First-principles data

When GaSeCl7 in R3m is calculated with r2SCAN+D4, the ΔH_f is -0.89 eV/atom.
We ran r2SCAN on ScH in P42/mmc and found that its ΔH_f is -0.53 eV/atom.
We ran r2SCAN+rVV10 on inverse perovskite Sc3AlN and found that its ΔH_f is -1.23 eV/atom.
When Ta2MoH2 in I4/mmm is calculated with r2SCAN, the ΔH_f is -0.17 eV/atom.
When TaNbO4Cl2 in P21/m (no spin) is calculated with r2SCAN+rVV10, the ΔH_f is -2.59 eV/atom.
When Nb2B2C in P63/mmc is calculated with r2SCAN+rVV10, the ΔH_f is -0.69 eV/atom.
When FeAsS in P21 is calculated with r2SCAN, the ΔH_f is -0.35 eV/atom.
When K3Pd2H3 in R-3m is calculated with r2SCAN, the ΔH_f is -0.12 eV/atom.
When L12 TaRh3 is calculated with r2SCAN, the ΔH_f is -0.65 eV/atom.
When K4PdAuH8 in C2/m is calculated with r2SCAN+rVV10, the ΔH_f is -0.26 eV/atom.
When Sr4ON2 in C2/m is calculated with r2SCAN+rVV10, the ΔH_f is -1.32 eV/atom.
When BeB2 (phase not stated) is measured, the formation enthalpy is -15.5 kcal/mol (298 K). When BeB2 in Fmm2 is calculated with r2SCAN, the ΔH_f is -0.03 eV/atom.
We ran r2SCAN+rVV10 on BaSrZnN2 in P4/mmm and found that its ΔH_f is -0.68 eV/atom.
We ran r2SCAN+rVV10 on CaPtSi in Pnma and found that its ΔH_f is -1.00 eV/atom.
We ran r2SCAN on LaAlSiH in P3m1 and found that its ΔH_f is -0.60 eV/atom.
We ran r2SCAN on LiMoO2 in P-1 and found that its ΔH_f is -2.12 eV/atom.
When InAsF6 in R-3 is calculated with r2SCAN+rVV10, the ΔH_f is -2.29 eV/atom.
In the lab, RbBF4 (Pnma) shows a formation enthalpy of -1880 kJ/mol. We ran r2SCAN on RbBF4 in Imm2 and found that its ΔH_f is -3.20 eV/atom.
We ran r2SCAN on Li2PdH3 in Cmcm and found that its ΔH_f is -0.40 eV/atom.
When ThTe2 in Pnma is calculated with r2SCAN+rVV10, the ΔH_f is -1.43 eV/atom.
When Th2Pd2In in P4/mbm is calculated with r2SCAN, the ΔH_f is -0.84 eV/atom.
We ran r2SCAN+rVV10 on Na3RhF6 in Fm-3m and found that its ΔH_f is -2.49 eV/atom.
When YZn4Al4P8 in P3m1 is calculated with r2SCAN, the ΔH_f is -0.67 eV/atom.
When Rb2CN2 in C2/m is calculated with r2SCAN+rVV10, the ΔH_f is -0.60 eV/atom.
When Ti2In5 in P4/mbm is calculated with r2SCAN, the ΔH_f is -0.25 eV/atom.
When LiAgF4 in Pbam is calculated with r2SCAN, the ΔH_f is -1.85 eV/atom.
We ran r2SCAN on NaCd2SbTe in P-3m1 and found that its ΔH_f is -0.51 eV/atom.
When TiFeRh2 in Fm-3m is calculated with r2SCAN, the ΔH_f is -0.53 eV/atom.
We ran r2SCAN+rVV10 on HfBeB in Pmmm and found that its ΔH_f is -0.63 eV/atom.
When PbCdF6 in R-3 is calculated with r2SCAN, the ΔH_f is -2.24 eV/atom.
When CaPb4(PO4)3(OH) in P63 is calculated with r2SCAN, the ΔH_f is -2.18 eV/atom.
We ran r2SCAN on Zr3NbN4 in Pm-3m and found that its ΔH_f is -1.72 eV/atom.